Simulation summary

Within r²SCAN+rVV10, the reaction WF6 → WF5* + F* at a full inhibitor layer of butanethiol (bound by BuSH → C4H9S* + ½ H2; 5.6 per nm²) on bare (100) face of TiN (surface cell area 1.78 nm²) (remark: an unconfirmed saddle; other bonds change too; the inhibitors move aside, over an unknown barrier; the reference layer relaxed to a lower form) is found to have a reacting W-F distance at the transition state of 2.03 Å, a reacting W-N distance at the transition state of 2.34 Å and a reacting F-Ti distance at the transition state of 2.39 Å.